DFT results

When perovskite BaTiO3 with 6 Nd for Ba and 6 Al for Ti in 8 formula units (one quasi-random cell, stress-free, space group Ama2, pseudocubic axes a ≤ b ≤ c) is calculated with DFT (LDA) (remark: not checked against measurements; includes local shifts around the defects), the site-averaged Ti polar displacement δ_a is 0.000 angstrom, the mean Ti polar displacement along the b axis is 0.018 angstrom, the average c-axis polar displacement of titanium atoms is 0.018 angstrom and the point-charge polarization with formal ionic charges is 1.0 μC cm⁻². We ran r2SCAN+rVV10 on a (001) superlattice of perovskite CaTiO3 and CaZrO3 (1 and 1 cation planes in turn, stress-free, space group P21, pseudocubic axes a ≤ b) (remark: not checked against measurements) and found that its site-averaged Ti polar displacement δ_a is 0.094 angstrom, its mean Ti polar displacement along the b axis is 0.000 angstrom and its average c-axis polar displacement of titanium atoms is 0.000 angstrom. We ran DFT (LDA) on a superlattice of alternating (001) layers of perovskite BaTiO3 and BaZrO3 (period of 3 and 1 cation planes, no applied stress, Pmc21, pseudocubic lattice vectors with a ≤ b) (remark: not checked against measurements) and found that its site-averaged Ti polar displacement δ_a is 0.128 angstrom, its mean Ti polar displacement along the b axis is 0.128 angstrom and its average c-axis polar displacement of titanium atoms is 0.000 angstrom. We ran DFT (LDA) on Ruddlesden-Popper-type Ba4Ti3O10 ((001) film, 0% biaxial, Fmm2, axes from the ideal Ruddlesden-Popper cell, labelled a ≤ b) (remark: not checked against measurements) and found that its site-averaged Ti polar displacement δ_a is 0.058 angstrom, its mean Ti polar displacement along the b axis is 0.058 angstrom and its average c-axis polar displacement of titanium atoms is 0.000 angstrom.